Computed values

According to TASK on r2SCAN geometries, wurtzite CdSe (P63mc) with Br on 2.78% of the Se sites (4.9×10²⁰ cm⁻³) (periodic array of neutral dopants, at the undoped r2SCAN+rVV10 lattice, no spin-orbit coupling) (remark: the same calculation in HSE06 missed its lab check) has a rise of the absorption edge (undoped host with as many electrons in rigid bands) of 1.101 eV, an optical effective mass (undoped host with as many electrons in rigid bands) of 0.341 m_e and a unscreened plasma energy (undoped host with as many electrons in rigid bands) of 1.41 eV. At the G0W0@ωB97X-D3(BJ)//ωB97X-D3(BJ) level, gaseous InCl2(hmds) (name: (bis(trimethylsilyl)amido)dichloroindium) (remark: not checked against measurements) shows a binding energy of occupied level 8 (counted from the highest, with levels of like energy grouped) of 12.4 eV, a binding energy of occupied level 9 (counted from the highest, with levels of like energy grouped) of 12.5 eV, a binding energy of occupied level 10 (counted from the highest, with levels of like energy grouped) of 13.8 eV, a binding energy of occupied level 11 (counted from the highest, with levels of like energy grouped) of 14.1 eV, a binding energy of occupied level 12 (counted from the highest, with levels of like energy grouped) of 14.5 eV and a binding energy of occupied level 13 (counted from the highest, with levels of like energy grouped) of 14.9 eV. According to ωB97M-V/SMD//B3LYP-D4, the Si-Si cleavage reaction between F⁻(aq) and the Si(SiH₃)F₂-SiH₃ cluster model of silicon (etchant 1 mol dm⁻³, 1 additional explicit solvent water, associative mechanism) (remark: this method missed its lab check; rough, as its top isn't a saddle; with so few waters the barrier may be far off) has a gas-phase electronic part of the Gibbs energy barrier at 25 °C of 73.1 kJ/mol, a continuum solvation part of the Gibbs energy barrier at 25 °C of -4.5 kJ/mol, a zero-point part of the Gibbs energy barrier at 25 °C of -5.9 kJ/mol, a thermal enthalpy part of the Gibbs energy barrier at 25 °C of -1.0 kJ/mol and an entropic (-TΔS) part of the Gibbs energy barrier at 25 °C of 1.1 kJ/mol. At the PBEsol ΔSCF on r2SCAN+rVV10 geometries level, a Cl atom (in Cl3Si; bonded to Si; one of 3 alike) of reacted SiHCl3 (split into Cl3HOSi (with OH from the slab, with no bond to the surface) and H (on Ge)) on (2×1)-reconstructed Ge(100) surface with one Ge–OH and one Ge–H per dimer, all Ge–OH on the same side of the row (adsorbed at an areal density of 0.78/nm²) (remark: its lab check passed, but had no case like this; other products may be lower) shows a core-level Cl 2p3/2 binding energy (from the vacuum level of the adsorbate-free surface, calibrated to one measured line) of 204.99 eV. At the HSE06 on r2SCAN geometries level, a Zn atom (bonded to 5 O; 3.88 Å from the defect) at an O vacancy holding one H (charge -1; as H on metal; the missing O was bonded to 3 Ga; nearest metals Ga at 1.6 Å, Ga at 2.1 Å, Ga at 2.2 Å, Zn at 3.2 Å and Ga at 3.6 Å) in amorphous oxide of Ga and Zn in the atomic ratio 5:1 (remark: such values missed their lab check; a learned potential made the glass; metals trap two of the electrons) shows a quadrupole coupling C_Q of ⁶⁷Zn of -19.0 MHz. According to PBEsol ΔSCF on r2SCAN+rVV10 geometries, an O atom (in ClO2W; bonded to W, and to Cu of the surface; one of 2 alike) of reacted WO2Cl2 (split into ClO2W (on Cu) and Cl (on Cu)) on pristine copper (111) substrate (adsorbed at an areal density of 1.14/nm²) (remark: its lab check passed, but had no case like this; other products may be lower) has a core-level O 1s binding energy (from the Fermi level, calibrated to one measured line) of 530.40 eV. At the r2SCAN level, Ti on Ga's site next to a vacancy of O in beta-Ga2O3 (space group C2/m) (on the Ga site with 6 O neighbours at a mean 2.00 Å and the O site with 3 Ga neighbours at a mean 1.87 Å, net spin 0 μB at charge +1 and 1 μB at charge 0) (remark: the pair isn't bound at some charges; from an extrapolated curve; such barriers missed their lab check, and real ones can be far lower) shows a classical capture barrier from the configuration-coordinate curves (electron capture at charge +1) of 0.14 eV and a Marcus capture barrier (electron capture at charge +1) of 0.14 eV. At the r2SCAN+rVV10 level, the etch step NF3(g) → 2 F (each on 1 Al) + NF (on 2 Al and 2 O), with the surface's Al-O formed, and Al-O parted (NF3 breaking its N-F bond) on adsorbate-free amorphous Al₂O₃ (periodic slab with a lateral area of 1.11 nm²) (remark: one patch of a glass that a learned potential made; so low a frequency is only rough) shows a lower bound on the transition state's imaginary frequency of 59 cm-1.